First-principles data

1. gaseous WO2I2: PBE0-D3(BJ) central-atom-to-ligand W-O distance 1.687 Å, central-atom-to-ligand W-I distance 2.601 Å, central W atomic charge from intrinsic atomic orbitals 1.46 e, QTAIM charge on the central W 2.39 e
2. gaseous WF2(NH2), name: amidodifluorotungsten: ωB97M-V//ωB97X-D3(BJ) proportion of W 6s character in the extra electron's orbital in the optimised anion structure 47 %, proportion of W 5d character in the extra electron's orbital in the optimised anion structure 44 %, residual weight of the relaxed anion's extra-electron orbital after projecting out the occupied free-atom shells 7 %, excess-electron orbital RMS radius (optimised anion) 2.2 Å
3. magnesium- and tantalum-codoped wurtzite AlN, with 25% and 12.5% of cation sites occupied, respectively, stress-free, one quasi-random Al30Mg12Ta6N48 cell: HSE06 on r²SCAN+rVV10 geometries (remark: this method missed its lab check) theoretical electronic band gap (counting any defect levels) 2.75 eV
4. reduced-density amorphous InGaZnO₄ (ρ = 4.75 g cm⁻³), O atom (bonded to 1 Ga and 2 Zn at 1.82 to 1.91 Å), defect-free, quenched sample 8: r²SCAN with semicore states (remark: such values missed their lab check; a learned potential made the glass) ¹⁷O quadrupolar coupling constant C_Q 4.63 MHz
5. α-quartz SiO₂ (P3₂21), F at the O position, net spin 1 μB at charge 0 and 0 μB at charge -1, in a metastable form at charge 0: HISS (remark: one charge is never the lowest (negative U); it has rearranged away from the named sites; one vibration describes it poorly; such barriers missed their lab check, and real ones can be far lower) electron capture barrier E_b (classical, CCD, initial charge state q = 0) 0.03 eV, nonradiative electron capture barrier in the Marcus approximation, charge state 0 before capture 0.01 eV, Marcus barrier for hole capture in charge state -1 0.42 eV
6. cubic diamond (C), complex formed by H at an interstitial site and a substitutional B dopant, in its lowest form at each charge: hybrid DFT (HSE06) (remark: the pair may not be bound) CTL (0/-1) referenced to the valence band edge, cell volume changed hydrostatically by -1.5% 4.429 eV, CTL (0/-1) referenced to the valence band edge, cell volume changed hydrostatically by +1.5% 4.216 eV, E_v-referenced 0/-1 charge-state transition energy at -2% biaxial strain in the (001) plane, most favourable orientation 4.417 eV, E_v-referenced 0/-1 charge-state transition energy at +2% biaxial strain in the (001) plane, most favourable orientation 3.820 eV, (0/-1) charge transition level above the VBM at -1% strain under uniaxial stress along [110], most favorable defect orientation 4.243 eV, (0/-1) charge transition level above the VBM at +1% strain under uniaxial stress along [110], most favorable defect orientation 4.113 eV
7. wurtzite-structure Al₀.₆₇Sc₀.₃₃N with 4.17% of its cation sites occupied by La, stress-free, one quasi-random Al30Sc16La2N48 cell, single domain: hybrid DFT (HSE06) (remark: the same calculation in r2SCAN+rVV10 missed its lab check) piezoelectric tensor component d33 22.1 pm/V, piezoelectric tensor component d31 -8.1 pm/V, piezoelectric tensor component d15 -3.3 pm/V, effective piezoelectric coefficient d33,f of a clamped film along c 12.07 pm/V
8. Ti2SnC MAX phase (P63/mmc), r2SCAN structure: LAK Sharvin conductance per unit area through the (0001) plane 0.325 ×10¹⁵ S/m², Sharvin conductance per unit area through the (101̄0) plane 0.646 ×10¹⁵ S/m², Sharvin conductance per unit area through the (112̄0) plane 0.648 ×10¹⁵ S/m², Sharvin conductance per unit area through the (101̄1) plane 0.649 ×10¹⁵ S/m²
9. gas-phase reaction MoOF4 + Si(OCH3)(OSiH3)3 → MoO(CH3O)F3 + SiF(OSiH3)3, second reactant: a molecular model of a methoxy group; surface modeled: silica: ωB97X-D3(BJ) first reactant's reacting Mo–F bond length 1.84 Å, Mayer bond order (MBO) of the reactive Mo–F bond in the first reactant 0.90, Hirshfeld charge q_Mo in reactant 1 1.13 e, r(Si-O) for the reacting bond of reactant 2 1.62 Å, MBO(Si–O) for the reacting bond in the second reactant 1.24, Hirshfeld partial charge on Si at the reaction site of the second reactant 0.6 e
10. gaseous WCl3, name: tungsten trichloride: ωB97M-V without VV10//ωB97X-D3(BJ) permanent dipole moment (PDM) 0.00 D
11. the gas-phase dissociation BrF2⁻ → BrF⁻ + F: ωB97M-V//ωB97X-D3(BJ) (remark: not checked against measurements) reaction energy for dissociation at 0 K 3.43 eV
12. polar orthorhombic (Pca21) HfO₂ with Ba on 3.12% of the cation sites and Nb on 6.25% of the cation sites, stress-free, one quasi-random Hf29Nb2BaO64 cell, single domain, axis 1 the long one and 3 along the polarization as counted from fluorite: r²SCAN+rVV10 (remark: not checked against measurements) stiffness matrix element C11 371 GPa, stiffness matrix element C22 392 GPa, stiffness matrix element C33 369 GPa, stiffness matrix element C23 130 GPa, stiffness matrix element C13 108 GPa, stiffness matrix element C12 147 GPa
13. clean Ru(0001), N atom (in NH2; bonded to 2 H, and to 2 Ru of the surface; one of 2 alike) of the adsorbed product of the step N2H4 → NH2* + NH2* (N2H4 dissociates at its N-N bond), coverage 0.99 per nm²: PBEsol ΔSCF on r²SCAN+rVV10 geometries (remark: not checked against measurements; the product may have lower forms) N 1s core-electron binding energy shift (ΔCEBE) from N attached to 2 H and another N in an isolated N₂H₄ molecule, with the adsorbate-free slab's work function added -2.69 eV
14. glassy Al₃O₃N, reaction Al-O + H2O → Al-OH + H-O of one molecule with one Al-O bond, at one 1.85 Å bond picked for a low transition state, with the attacked Al bonded to 4 O and 1 N, and the leaving O to 3 Al at angles of 132° and 139° to the bond: PBE0-D3(BJ) on r²SCAN+rVV10 geometries (remark: barely checked against measurements; a learned potential made the glass; other bonds change too; probably about 0.2 eV too low, to judge by coupled cluster on molecules; the search is unsure in glasses with a metal; a higher saddle may lie on the way) relative TS energy ΔE_TS (w.r.t. the gas-phase reactant and guest-free glass) 0.04 eV
15. amorphous phase of In-Ga-Zn-O with 1:3:6 cation stoichiometry, O atom (neighbours Zn at 1.91 Å (which has 3 O), Zn at 1.96 Å (5 O), In at 2.08 Å (4 O); 2.77 Å from the defect) at an O vacancy (charge 0; the missing O was bonded to 1 In, 1 Ga and 2 Zn; nearest metals Ga at 1.7 Å, Zn at 1.7 Å, Zn at 1.9 Å, In at 2.8 Å and Ga at 3.5 Å), 1 eV broadening, energy scale calibrated to ZnO's measured peak: r²SCAN with a full core hole (remark: such values missed their lab check; a learned potential made the glass) O K-edge absorption onset at a cross section of 0.25 Mb 530.97 eV, centre of gravity of the oxygen K-edge X-ray absorption spectrum over 528–548 eV 538.43 eV, O K-edge NEXAFS peak position (1st of 3) 535.0 eV, hν at the 2nd of 3 O K-edge absorption maxima 541.5 eV, energy of the 3rd of 3 absorption maxima at the oxygen K edge 545.7 eV
16. BN (F4̄3m), coherent (111) twin boundary, a rotation twin, with 2×10²⁰ free electrons per cm³: HSE06 on r²SCAN geometries (remark: not checked against measurements; the cell has little or no gap) fault energy per unit area 102 mJ/m²